Simulation summary

Compound; Symmetry; System; measured; Method; Remark; Computed energy band gap [eV]
Mg₃ZnO₄; Pmm2; 8 GPa; -; LC-ωPBE; -; 9.0
Ba₅Sb₂OS; P4/mmm; -; -; hybrid DFT (HSE06); -; 1.2
Zn₅S₃Te₂; C2; uniaxial [010] strain of -3%; -; hybrid DFT (HSE06); -; 2.5
Na4Be4AsP3; I4mm; -; -; evGW@r²SCAN; -; 2.6
Al5P3Sb2; R3m; -; -; DFT (r2SCAN); -; 0.5
NaFeTiS₄; Cm; 2.5 GPa; -; DFT (r2SCAN); doubtful: the cell isn't fully relaxed; 0.3
HfPtSi; F4̄3m; uniaxial [001] strain of -1%; -; hybrid DFT (HSE06); -; 1.8
zinc-blende GaP; F-43m; -; band gap = 2.26 eV (zinc blende, indirect); SCAN; -; 1.9
Pb₂Si₃Ge₃; Cm; -; -; hybrid DFT (HSE06); -; 0.0
Pt₃Si₂; P3̄m1; cell parameters taken from Ir₃Si₂; -; WC; -; 0.0
CsIn₄Cl₅; I4/m; -; -; HISS+SOC; -; 3.0
Au2Cu3In; P-6m2; -; -; DFT (LDA); -; 0.0
Al₈P₄As₃Sb; P3m1; uniaxially strained by -2.25% along [112̄0], zero transverse strain; -; r²SCANh; -; 0.8
FePtNi₁₀; C2/m; uniaxial [010] strain of -2.4%; -; hybrid DFT (HSE06); -; 0.0
HfTi₅Mo₂Ga₄; C2/m; -; -; hybrid DFT (HSE06); -; 0.0
KInO₂; P6₃/mmc; (112̄0) plane strained biaxially by -1%; -; DFT (r2SCAN); -; 2.9
beta-cristobalite silica; I4̄2d; +4.5% biaxial strain in (100), no Poisson relaxation; unstrained SiO2 (quartz, P3121): band gap = 9.3 eV (single crystal, 298 K, indirect); DD-RSH-CAM; -; 10.7
MgZnTe₂; Pmc2₁; -; -; r²SCANh; -; 2.7
Li₄Br₂IClF₄; Amm2; -; -; DD-PBE0; -; 3.8
BaMgAlSn₂; I4̄m2; sheared by +2.25% between the [001] and [100] axes; -; HISS; -; 0.0
CaPdAlSi₂; I4̄m2; (100) plane strained biaxially by +1.2%; -; optB88-vdW; -; 0.0
Mg₇In; Fm3̄m; -; -; hybrid DFT (HSE06); -; 0.0
KNaBaSn; F-43m; -; -; MS2; -; 0.9
Ga4C3; R-3m; -0.8% biaxial strain in the (0001) plane; -; HISS; -; 1.5
CrC₂; P6/mmm; cell parameters taken from CrB₂; -; HISS; -; 0.0
zinc-blende cupric oxide; -; uniaxial [110] strain of -1.2%; -; HISS; -; 0.0
Cd₄Hg₂Se₂TeS₃; C2; -; -; hybrid DFT (HSE06); -; 1.2
ZnSbO₂F; P2₁/m; -; -; rVV10; -; 2.9
NaAlPoTe; Ima2; -; -; hybrid DFT (HSE06); -; 1.8
V₄SiGe₃; R3; -; -; DFT (r2SCAN); -; 0.0
RuSn₂; I4/mcm; (100) plane strained biaxially by -1.6%; -; hybrid DFT (HSE06); -; 0.0
Cd₃Hg₃S₂Se₄; P3m1; -; -; HISS; -; 0.8